Simulation summary

With r²SCAN, we obtain for the (131) CaCu₁₀Zn₂ surface (Fmmm, no. 69) a surface formation energy of 1.41 J/m^2.
With Boltzmann equation in r²SCAN, with Ta's mass set to 92.9, we obtain for double perovskite Sr₂ScTaO₆ (P2₁/c, no. 14) (temperature: 300, mass of: Ta, mass: 92.9) an average lattice thermal conductivity at 300 K (BTE, r2SCAN) with the atomic mass of one element changed of 3.33 W/mK, a maximum directional κL at 300 K from the r2SCAN phonon Boltzmann transport equation with one element's mass modified of 3.50 W/mK, a smallest principal component of the lattice thermal conductivity tensor at 300 K from the Boltzmann transport equation with r²SCAN and a modified mass for one element of 3.16 W/mK, a κL,max/κL,min at 300 K (r²SCAN, BTE, mass of one element modified) of 1.11, a direction-averaged κL at 300 K without isotope scattering (r2SCAN phonon BTE, modified atomic mass for one element) of 3.33 W/mK and a mean phonon Γ/ω at 300 K (r2SCAN BTE, atomic mass of one species altered) of 3.00 %.
When CuFeO2 (R-3m) is measured, the band gap is 1.5 eV (delafossite). Calculations on delafossite cuprous ferrite with r²SCAN+U yield a theoretical E_gap of 1.31 eV.
With r²SCAN+rVV10, we obtain for the (10-1) surface of Tl3S2 (P21) a surface formation energy of 0.29 J/m^2.
Calculations on Y₂ZrO₅ (C2/c, no. 15) with r²SCAN yield a volumetric mass density of 5.30 g/cm³, a formation energy with respect to competing phases of 85 meV/atom and a cohesive energy of the solid of 7.28 eV atom⁻¹.
With r²SCAN+rVV10 with independent particles and HSE06's gap, we obtain for Ag₂HgSiTe₄ (I4̄2m, no. 121) a polarization-dependent absorption edge shift of 0.16 eV, an independent-particle electronic dielectric constant of 10.79, a theoretical maximum solar cell efficiency for a film 500 nm thick of 21.5 % and an α(589 nm) of 20.58 per μm.
With r²SCAN+rVV10, we obtain for the (101̄2) SrIn₂ surface (P6₃/mmc, no. 194) a workfunction of 3.20 eV.
With r²SCAN, we obtain for the (102) LiSrCu surface (Pnma, no. 62) a surface formation energy of 0.55 J/m^2.
With r²SCAN+rVV10, we obtain for BeSiAsP (Cc, no. 9) a compression modulus of 93 GPa.
With r²SCAN+rVV10, we obtain for the (112) AuPb₃ surface (I4̄2m, no. 121) a surface formation energy of 0.59 J/m^2.
With r²SCAN+rVV10, we obtain for double perovskite Sr₂ZnMoO₆ (I4/m, no. 87) a net magnetization of 0.00 μB per atom.
With r²SCAN, we obtain for Ba₂Zn₂Sb₂O (P6₃/mmc, no. 194) a modulus of rigidity (G) of 33 GPa and a Young's modulus E of 81 GPa.
Calculations on the (001) surface of NbCuSi (P4/nmm) with r²SCAN yield a surface formation energy of 2.17 J/m^2.
Calculations on Fe₅Co₂₄ (I4̄3m, no. 217) with r²SCAN, with independent particles yield an extinction coefficient κ of the film at a wavelength of 193 nm of 1.48, a film n at 193 nm of 1.10 and a film thickness required to reach an optical density of 3 at 193 nm of 75 nm.
With optB86b-vdW, we obtain for aluminum monoselenide (P6₃/mmc, no. 194) a V/N of 25.1 Å^3/atom.
Calculations on Li3TbTe3 (R-3) with r²SCAN yield a modulus of rigidity (G) of 19 GPa and a Young's modulus E of 47 GPa.